First-principles data

HSE06 ΔSCF on r2SCAN+rVV10 geometries run on OH-terminated α-cristobalite SiO₂(101) bearing 4.9 single Si–OH groups per square nanometer, C atom (in CH6AlN2; bonded to 3 H and Al) of the adsorbed product of the step O-AlMe2* + N2H4 → O-AlMe(NHNH2)* + CH4 (earlier: AlMe3 monomer binds at O-H and loses Me as CH4), coverage 0.61 per nm² (remark: its lab check passed, but had no case like this; the product may have lower forms) finished: core-level C 1s binding energy (from the vacuum level of the adsorbate-free surface, calibrated to one measured line) = 289.38 eV
r2SCAN ΔSCF on r2SCAN+rVV10 geometries run on F/a-HfO₂ at 6.7 F atoms nm⁻², C atom (bonded to H and 2 C) of intact adsorbed acetylacetone (enol), coverage 0.84 per nm² (remark: its lab check passed, but had no case like this; one small patch, and a learned potential made the glass; the surface is metastable, as it has a lower form) finished: core-level C 1s binding energy (from the vacuum level of the adsorbate-free surface, calibrated to one measured line) = 290.98 eV
PBEsol ΔSCF on r2SCAN+rVV10 geometries run on clean Cu(111) surface, C atom (in CH3; bonded to 3 H, and to 3 Cu of the surface) of the adsorbed product of the step InMe3 → InMe2* + Me*, coverage 1.14 per nm² (remark: its lab check passed, but had no case like this; the product may have lower forms) finished: core-level C 1s binding energy (from the Fermi level, calibrated to one measured line) = 283.74 eV
r2SCAN ΔSCF on r2SCAN+rVV10 geometries run on Ru(0001) with 1 ML of H in fcc sites, C atom (in a molecule with no bond to the surface; bonded to 3 H and Si; one of 3 alike) of intact adsorbed trimethyl(pyrrolidino)silane, coverage 0.99 per nm² (remark: its lab check passed, but had no case like this; the hole is probably overscreened in this small cell) finished: core-level C 1s binding energy (from the Fermi level, calibrated to one measured line) = 283.75 eV